PET-MAD-S 1.6 (machine-learned potential) run on rhombohedral Pb4SnS4Se (space group No. 166) finished: elastic constant C44 = 40.89 GPa, Hill-averaged Poisson ratio = 0.289, polycrystalline longitudinal elastic wave velocity vl = 3.541 km/s, transverse elastic wave velocity in the polycrystal = 1.928 km/s, elastic-constant Debye temperature TD = 213.7 K
rSCAN run on AuRhSe2 (space group R-3m) (remark: doubtful: it includes the strain energy of another functional's geometry) finished: heat of formation = -0.4 eV atom⁻¹
PBEsol run on orthorhombic Ca2Zn2AsS2Cl (space group No. 44) finished: lowest zone-center optical phonon frequency (negative if imaginary) = -136.1 1/cm
PBEsol+D3(BJ)+SOC run on HfTeF2 (space group R3m) finished: directional harmonic mean hole mass ⟨1/mh*⟩⁻¹ = 0.236 m_e
PBEsol run on CaMg2H6 (space group P4/mmm) finished: calculated band gap Eg = 2.1 eV
r2SCAN run on LaAuGa2 (space group R-3m), -3% biaxial strain in the (0001) plane finished: average volume per atom = 22 Å³ per atom
rVV10 run on FeSi-type RuSi (space group P213), +3% uniaxial strain along [001] (remark: without LO-TO splitting) finished: highest phonon wavenumber at q = 0 (without LO–TO splitting) = 424 1/cm
BLYP run on orthorhombic cesium peroxide (CsO) (space group No. 71) finished: average electron effective mass = 0.65 m_e
TASK run on rhombohedral ordered PbS0.25Se0.75 (space group No. 160) finished: average electron effective mass = 0.47 m_e
LDA run on tetragonal intermetallic Mg4Ag3In (space group No. 123) finished: density of electronic states g(E) within roughly 0.2 eV on either side of the Fermi level = 0.273 states/eV per atom
HSE06 run on theta-alumina, (001)-plane biaxial strain: +2%, cell clamped out of plane finished: calculated Eg^dir = 6.426 eV [expt.: unstrained Al2O3 (α (sapphire), R-3c): band gap = 8.8 eV]
PET-OMat-S (machine-learned potential) run on tetragonal intermetallic ScPt6Zn (space group No. 123) finished: elastic constant C44 = 97.87 GPa, Hill-averaged Poisson ratio = 0.343, polycrystalline longitudinal elastic wave velocity vl = 4.142 km/s, transverse elastic wave velocity in the polycrystal = 2.024 km/s, elastic-constant Debye temperature TD = 270.9 K
PBEsol run on trigonal Mg4SiGeO8 (space group No. 156) finished: static dielectric constant κ = 8
r2SCAN run on InAsS (space group P21/m), +1.6% uniaxial strain along [100] finished: calculated band gap Eg = 0.0 eV
PBEsol run on tetragonal lithium zinc indium oxide LiZn2InO4 (space group No. 121) (remark: without LO-TO splitting) finished: highest phonon wavenumber at q = 0 (without LO–TO splitting) = 567 1/cm
OFR2 run on RuNi7 (space group Fm-3m) (remark: doubtful: it includes the strain energy of another functional's geometry) finished: heat of formation = 0.1 eV atom⁻¹
r2SCAN run on rhombohedral strontium iron gold oxide Sr2FeAuO6 (space group No. 148) (remark: not the ground state) finished: highest spin moment of any atom = 3.815 μ_B
WC run on rhombohedral ruthenium silver bismuth oxide RuAgBi2O6 (space group No. 146) finished: density of electronic states g(E) within roughly 0.2 eV on either side of the Fermi level = 0.519 states/eV per atom, spin polarisation in the vicinity of the Fermi level = -19.86 %, highest spin moment of any atom = 0.351 μ_B
rigid-ion Morse (force field) run on rhombohedral magnesium scandium tin oxide MgSc2SnO6 (space group No. 146), P = 4 GPa finished: average volume per atom = 11 Å³ per atom
HSE06 run on orthorhombic intermetallic ZrRhNiCu (space group No. 47) finished: density of electronic states g(E) within roughly 0.2 eV on either side of the Fermi level = 0.210 states/eV per atom, mean Fermi velocity ⟨vF⟩ = 3.920 10⁵ m/s, GH = 84.22 GPa, modulus of elasticity (Hill average) = 218.8 GPa, Hill-averaged Poisson ratio = 0.299, polycrystalline longitudinal elastic wave velocity vl = 5.593 km/s
HSE06 run on Sr2PtI (space group P21/m) finished: density of electronic states g(E) within roughly 0.4 eV on either side of the Fermi level = 0.320 states/eV per atom
r2SCAN run on cubic Ba2PSbO6 (space group No. 225) finished: compression modulus = 156 GPa
SCAN+rVV10 run on rhombohedral ScSbCo2O6 (space group No. 146) (remark: not the ground state) finished: magnetic moment = 0.6 μB per atom
r2SCAN run on Cd2Zn2SSe3 (space group R3m) finished: average electron effective mass = 0.12 m_e
Hartree-Fock run on tetragonal cesium lithium tantalum sulfide CsLi2TaS4 (space group No. 121) finished: average volume per atom = 30 Å³ per atom
MS2 run on Mo3WO6 (space group R3) (remark: doubtful: it includes the strain energy of another functional's geometry) finished: mixing energy relative to Mo2O3 and W2O3 in the R-3c structure = -8.080 meV atom⁻¹
r2SCAN run on Mg3CuS3Se (space group Cm) finished: density = 2.912 g/cm3, average nearest-neighbor distance ⟨dNN⟩ = 2.383 Å, lattice parameter a = 14.68 Å, lattice parameter b = 3.959 Å, c lattice constant = 6.900 Å, conventional-cell β = 117.6 deg
PBEsol+DMFT run on monoclinic intermetallic Ca2ZnRu2 (space group No. 12) finished: maximum dynamically screened moment of a d shell in the paramagnetic state = 0.081 μ_B, largest equal-time local magnetic moment of any d shell = 1.366 μ_B, quasiparticle mass enhancement factor m*/mb = 1.147
PBEsol+DMFT run on TaTiCrRu (space group P4mm) finished: maximum dynamically screened moment of a d shell in the paramagnetic state = 0.457 μ_B, largest equal-time local magnetic moment of any d shell = 1.993 μ_B, quasiparticle mass enhancement factor m*/mb = 1.326
HISS+SOC run on La2AuGe (space group Fm-3m) finished: calculated band gap Eg = 0.0 eV
PBEsol run on cubic triiron aluminide (Fe3Al) (space group No. 225) finished: magnetic moment = 1.4 μB per atom [expt.: saturation moment per atom = 1.3 μB]
r2SCAN run on Ag2SnSTe2 (space group Cmc21) finished: calculated Eg^dir = 0.265 eV